r2SCAN predicts that BaPt2Al2 in I4/mmm, tetragonal (at the lattice parameters of BaPt2Zn2) has a c-axis resistivity scaling figure of merit (ρ0λ) of 22.99 10⁻¹⁶ Ω m².
PBEsol predicts that Cd4Se2STe in Cmmm, orthorhombic has an enthalpy of formation of -0.42 eV per atom.
r2SCAN gives NaLi2BiI6 in R3, rhombohedral ((0001)-plane biaxial strain: -1.5%) a lowest q = 0 optical phonon frequency ν_opt (minus sign if imaginary) of 37.53 cm^-1, a mean high-frequency relative permittivity of 4.627, a n∞ (orientational average) of 2.151 and a birefringence Δn (ne − no) of -0.031.
N12 gives MgYAlPb2 in P3m1, trigonal a lowest q = 0 optical phonon frequency ν_opt (minus sign if imaginary) of 57.05 cm^-1.
PBEsol predicts that AgCu2Sn in P4mm, tetragonal has an average DOS within approximately ±0.2 eV of the Fermi level of 0.280 states/eV per atom and an average Fermi velocity of 9.397 10⁵ m/s.
SG4 gives Pb3Sn2HgTe6 in C2/m, monoclinic an enthalpy of formation of -0.27 eV per atom.
LDA predicts that ZrSn2S6 in R-3, rhombohedral (at the lattice parameters of ZrSn2Se6) (remark: without LO-TO splitting) has a highest phonon wavenumber at q = 0 (without LO–TO splitting) of 287 cm^-1.
PET-OMat-S (machine-learned potential) predicts that HgCd2TeSe2 in Cm, monoclinic has a volume per atom of 32.3 Å^3/atom.
r2SCAN gives MgZn3W4O16 in P2, monoclinic an effective mass of electrons of 1.50 m_e.
PBEsol predicts that ZrAgIn2 in P4/mmm, tetragonal has an electron-phonon resistivity at 300 K of 14.6 μΩ-cm.
r2SCAN predicts that CdSnAsSb in I2_12_12_1, orthorhombic has a unit cell dimension a of 6.320 angstrom, a lattice constant b of 6.389 angstrom, a c of 12.52 angstrom, a mass density of 5.620 g/cm^3 and a nearest-neighbor distance averaged over all atoms of 2.703 angstrom.
PBEsol+D3 gives Ag3BiS4 in I-42m, tetragonal (remark: doubtful: it includes the strain energy of another functional's geometry) an enthalpy of formation of -0.06 eV per atom.